DFT results

VMoN2 (space group No. 38) | HISS | computed band gap Eg: 0.0 eV
BeGa2SiN4 (space group I-42m), on the lattice of BeAl2SiN4 | revM11 | computed band gap Eg: 10.2 eV
Nb4AlSnC2 (space group No. 187) | DFT-HSE06 | computed band gap Eg: 0.0 eV
In3Al3As5Sb (space group Cm) | DFT-HSE06 | computed band gap Eg: 1.2 eV
Cd2TaAlB8 (space group No. 191), at the lattice parameters of Mg2TaAlB8 | DFT-HSE06 | computed band gap Eg: 0.0 eV
Cs2RbTlCl4 (space group I4/mmm), +2% uniaxial strain along [001] | DFT-HSE06 | computed band gap Eg: 5.0 eV
ordered GaSn0.75Ge0.25Se (space group No. 8) | HISS | computed band gap Eg: 0.0 eV
Li4Zn4AsP3 (space group Cm) | DFT-HSE06 | computed band gap Eg: 1.8 eV